First-principles data

c-BN, Cr$_{\mathrm{B}}$ center, charge +1, spin 1, about Td symmetry, nucleus: B with 4 N at 1.54 to 1.57 Å, 2.62 Å from the atom with the most spin, mean of 12 alike
functional: DD-PBE0 on HSE06 geometries
isotropic ¹¹B hyperfine coupling a: 7.14 MHz
axial ¹¹B hyperfine coupling b (A∥ = a + 2b): 1.59 MHz
quadrupole coupling eQVzz/h of ¹¹B: -0.43 MHz
net spin on the atom (in its Voronoi cell): 0.011 electrons

F-modified m-HfO$_2$(001) with 7.6 nm⁻² bridge-bonded F, after 2:1 F-for-O substitution of 0.9 O nm⁻², removal of one surface atom as HfF4(g), in-plane supercell area: 1.05 nm2
functional: RPBE//r2SCAN+rVV10
remark: not checked against measurements; a rebuilt layer, which a real surface needn't reach; an upper bound; the starting surface has a lower form
removal energy (at the easiest site found, with any ligands taken from the surface): 2.41 eV

α-Al2O3 (R-3c), N on O's site next to Si on Al's site, charge +1, spin 1/2, about C1 symmetry, nucleus: N with 1 Si at 1.80 Å and 3 Al at 1.93 to 2.16 Å, part of the defect and with the most spin
functional: HSE06
net p spin on the atom (in its PAW sphere): 0.530 electrons

P on Si's site with added H near the interface of HfO2/SiO2 on Si(001), at a depth of 3.1 Å in Si, measured from interface 1 between its upper (001) face and SiO$_2$
functional: r2SCAN
remark: one site in one model; the passivant doesn't stay bonded at the defect; not checked against measurements
passivation reaction energy (negative if exothermic) exchanging atoms with H2 molecules (Fermi level at mid-gap of Si): 0.83 eV

tetragonal ordered Mg$_{0.5}$Zn$_{0.5}$Se (No. 115), Pt$_{\mathrm{Zn}}$ center, ordered alloy
functional: DD-RSH-CAM
remark: spin-orbit coupling matters here, and is left out; less sure for a partly filled d or f shell; a charge may not be stable
transition level above valence band (+2/+1): 0.05 eV
transition level below conduction band (+2/+1): 3.71 eV

alpha-quartz GeO$_2$, (Y$_{\mathrm{Ge}}$–Si$_{\mathrm{Ge}}$) defect complex, charge 0, spin 1/2, about C1 symmetry, nucleus: Y with 6 O at 2.04 to 3.06 Å, part of the defect, 2.48 Å from the atom with the most spin
functional: PBEsol on HSE06 geometries
remark: a lower, rearranged state exists
net spin on the atom (in its Voronoi cell): -0.008 electrons

aqueous cleavage of the Sn-O bond of Sn(CH3)(OH)2-OSn(OH)2CH3 (a cluster model of a tin-oxo resist) by water, pure-water hydrolysis, 3 explicit water molecules added
functional: ωB97M-V/SMD//B3LYP-D4
remark: this method missed its lab check; the metal has fewer neighbors than in many solids, so may react far more easily than its film; the metal may hold too few waters; ωB97M-V's barriers on metals are below measured ones; forms with a further bridge, which can be much lower, were left out
Gibbs energy barrier at 25 °C (largest rise from the reactants or any minimum reached first): 19.7 kJ/mol
log10 of the Eyring rate per bond in s⁻¹ (25 °C, in pure water): 9.4

rutile TiO2 (P42/mnm), Rh on Ti's site, charge +2, spin 3/2, about C2 symmetry, nucleus: O with 3 Ti at 1.94 to 1.99 Å, 3.44 Å from the atom with the most spin, mean of 2 alike
functional: DD-PBE0 on HSE06 geometries
remark: the ground state is unsure
isotropic ¹⁷O hyperfine coupling a: -1.40 MHz
axial ¹⁷O hyperfine coupling b (A∥ = a + 2b): -2.13 MHz
net spin on the atom (in its Voronoi cell): 0.040 electrons

short-circuited Mo(110)/Pca2_1-Hf$_{0.5}$Zr$_{0.5}$O$_2$(001)/Mo(110) heterostructure, 8 cation planes thick, ordered alloy, bcc Mo strained to fit the film, abrupt single-domain model, polarization counted from cubic fluorite, with Ta in place of the metal of the electrode's first plane at its top interface, polarized toward the top interface, at the interface that the polarization points toward
functional: r2SCAN+rVV10
remark: not checked against measurements; the film reconstructed here
distance from the film's outermost cations to the electrode's first plane: 2.63 Å
buckling of the electrode's first plane: 0.52 Å
Bader charge of the nearer half of the electrode: 1.98 e/nm²
mean Bader charge of the film's outermost O: -1.34 e
greatest height of the film's O beyond its outermost cations: 1.32 Å

I loss from SiHI$_3$* to give SiHI$_2$* and I* on the Si-terminated (210) facet of HfSi (axis convention b < c < a)
functional: harmonic transition-state theory on rev-vdW-DF2
remark: this method missed its lab check on barriers; an adsorbate has partly split; it probably has a faster way to split; further bonds break past the saddle
log10 of the forward rate constant in s⁻¹ (200 °C): 11.6
log10 of the forward rate constant in s⁻¹ (300 °C): 11.8
log10 of the forward rate constant in s⁻¹ (400 °C): 11.9
log10 of the backward rate constant in s⁻¹ (300 °C, per site at unit coverages): 3.6

Zn on Al's site near the interface of amorphous Al2O3 on amorphous InGaZnO4, 0.0 Å into the amorphous InGaZnO4 from interface 1, at a site bonded to 5 O
functional: TASK
remark: one site in one model; shallow levels aren't counted
stable charge with the Fermi level at the VBM of amorphous InGaZnO4: 1 e
stable charge with the Fermi level at the CBM of amorphous InGaZnO4: -1 e

hydroxylated rutile SnO$_2$(110) with terminal OH at 4.7 nm⁻² and bridging OH at 4.7 nm⁻², reaction O-H* + InMe3 → O-InMe2* + CH4 (first ligand exchange), 1.29 nm² simulation cell
functional: transition-state theory on RPBE//r2SCAN+rVV10
remark: r2SCAN+rVV10 missed its lab check on barriers; other bonds change too; sensitive to the slab's thickness
log10 of the rate of crossing the barrier in s⁻¹ (from the gas at 1 Torr, per free site, 100 °C): -9.8
log10 of the rate of crossing the barrier in s⁻¹ (from the gas at 1 Torr, per free site, 200 °C): -8.0
log10 of the rate of crossing the barrier in s⁻¹ (from the gas at 1 Torr, per free site, 300 °C): -6.8
log10 of the rate of crossing the barrier in s⁻¹ (from the gas at 1 Torr, per free site, 400 °C): -5.9

tetragonal MoSi$_2$ (No. 139), 0.2 at% Mo above stoichiometry
functional: PBEsol + dilute-defect thermodynamics
remark: the same calculation in r2SCAN missed its lab check on diffusion in compounds; may not be converged with the cell's size
effective activation energy at 300 °C of diffusion by the Si vacancy, formation plus migration (along c): 2.17 eV

indium zinc oxide (amorphous, 2 In per 1 Zn), In atom (bonded to 6 O; 2.48 Å from the defect) at interstitial H (charge +1; as a hydroxyl; nearest metals Zn at 2.4 Å, In at 2.5 Å, Zn at 2.5 Å, In at 2.9 Å and Zn at 3.1 Å)
functional: r2SCAN
remark: such values missed their lab check, which had only other elements; a learned potential made the glass
quadrupole coupling C_Q of ¹¹⁵In: -115 MHz
field-gradient asymmetry η: 0.46

amorphous InGaZnO_x (In/Ga/Zn molar ratio 1/1/2), O atom (bonded to 2 In and 2 Zn; 3.34 Å from the defect) at an O vacancy (charge +2; the missing O was bonded to 1 In, 1 Ga and 1 Zn; nearest metals In at 2.2 Å, Ga at 2.3 Å, Zn at 2.4 Å, Zn at 3.2 Å and Zn at 3.3 Å)
functional: r2SCAN
remark: such values missed their lab check; a learned potential made the glass
quadrupole coupling C_Q of ¹⁷O: 2.63 MHz
field-gradient asymmetry η: 0.56

wurtzite GaN (No. 186), (Zn$_{\mathrm{Ga}}$–Mg$_{\mathrm{Ga}}$) defect complex, overall spin moment 1 μB when the defect charge is -1, 0 μB when it is -2
functional: HISS
remark: the pair isn't bound at some charges; this method missed its lab check
transition level above valence band (-1/-2): 1.37 eV
transition level below conduction band (-1/-2): 2.69 eV

amorphous InGaZnO_x (In/Ga/Zn molar ratio 5/1/3), O atom (bonded to 3 In; 2.66 Å from the defect) at an O vacancy with one H 3.0 Å away (charge -1; as H on metal; the missing O was bonded to 1 Ga and 2 Zn; the metals nearest to the vacant site are Ga at 1.6 Å, Zn at 1.7 Å, Zn at 2.0 Å, Zn at 3.0 Å and Zn at 3.2 Å)
functional: LAK on r2SCAN geometries
remark: such values missed their lab check; a learned potential made the glass; it may ionize in a larger cell; metals trap two of the electrons, and in HSE06 such forms are almost never as stable as charge +1
quadrupole coupling C_Q of ¹⁷O: 4.40 MHz

surface reaction SiH$_3$CH$_3$(a) → CH$_3$(a) + SiH$_3$(a) on NiSi(010) terminated by both Ni and Si atoms (cell with b < a < c)
functional: harmonic transition-state theory on r2SCAN+rVV10//rev-vdW-DF2
remark: the same calculation in rev-vdW-DF2 missed its lab check on barriers
log10 of the forward rate constant in s⁻¹ (200 °C): 4.1
log10 of the forward rate constant in s⁻¹ (300 °C): 5.5
log10 of the forward rate constant in s⁻¹ (400 °C): 6.5
log10 of the reaction probability per collision from the gas (300 °C): -1.9

amorphous InGaZnO_x (In/Ga/Zn molar ratio 1/2/1), O atom (bonded to 1 In, 1 Ga and 1 Zn; 1.65 Å from the defect) at interstitial H (charge +1; as a hydroxyl; nearest metals Ga at 2.4 Å, Ga at 2.4 Å, Zn at 2.6 Å, Zn at 2.7 Å and In at 2.8 Å)
functional: r2SCAN
remark: such values missed their lab check; a learned potential made the glass
quadrupole coupling C_Q of ¹⁷O: 3.56 MHz
field-gradient asymmetry η: 0.17

hydroxylated (0001) slab of wurtzite ZnO (bridging OH: 5.6 nm⁻²), surface O atom (bonded to Zn, and to Si of the adsorbate; accepting an H bond from O; 0.6 Å above the adsorbate-free surface's top heavy atom) beside reacted SiH2Cl2 (split into ClH2Si (on O) and Cl (on Zn)), areal coverage of 0.92 per square nanometer
functional: r2SCAN ΔSCF on r2SCAN+rVV10 geometries
remark: its lab check passed, but had no case like this; the slab has an unscreened polarization field; other products may be lower
final-state (screening) part of the O 1s shift (relative to the substrate's own line): 0.96 eV

gas-phase oxidative-addition pathway from IrCl3 + CH3CH2I to Ir(C2H5)Cl3I
functional: ωB97M-V//ωB97X-D3(BJ)
remark: this method missed its lab check on activation energies; part of the path wasn't followed, so the barrier may be higher; strong spin-orbit coupling is left out; backside and radical paths weren't searched
activation enthalpy at 298 K (from separated reactants, singlet path): -12.6 kJ/mol

surface reaction Al(CH$_3$CH(CH$_2$)CH$_3$)(ads) + H(ads) → Al(ads) + CH$_3$CH(CH$_3$)CH$_3$(ads) on RuAl(110) with Al/Ru termination
functional: harmonic transition-state theory on RPBE//rev-vdW-DF2
log10 of the forward rate constant in s⁻¹ (200 °C, per site at unit coverages): -7.2
log10 of the forward rate constant in s⁻¹ (300 °C, per site at unit coverages): -3.7
log10 of the forward rate constant in s⁻¹ (400 °C, per site at unit coverages): -1.2
log10 of the backward rate constant in s⁻¹ (300 °C, per site at unit coverages): 0.7

reaction Ru(dmpd)2* → Ru(CH3C(CH2)CHC(CH2)CH2)(dmpd)* + H* on Ru(10-15) precovered with 1.2 dmpd per nm², 1.69 nm² cell, dmpd: 2,4-dimethylpentadienyl
functional: harmonic transition-state theory on optB88-vdW//rev-vdW-DF2
remark: the same calculation in rev-vdW-DF2 missed its lab check on clean surfaces' barriers; may be too fast, as any rise to the separated fragments isn't counted
log10 of the reaction probability per collision from the gas (300 °C, if the layer doesn't block it): 0.0

amorphous InGaZnO_x (In/Ga/Zn molar ratio 4/1/1), In atom (bonded to 4 O and 1 H; to 5 O without the defect; 1.86 Å from the defect) at interstitial H (charge -1; as H on metal; nearest metals Zn at 1.6 Å, In at 1.9 Å, Ga at 2.8 Å, In at 2.9 Å and Ga at 3.0 Å)
functional: r2SCAN
remark: not checked against measurements; a learned potential made the glass; usually not the lowest form at this charge; includes a lasting rearrangement of the glass; without the cell's charged background, about 0.2 eV higher per unit of positive charge; with the core hole its sign may differ
initial-state In 1s binding-energy shift (relative to its element's mean in the defect-free film): 0.23 eV
initial-state In 1s binding-energy shift (relative to the same atom without the defect): 0.42 eV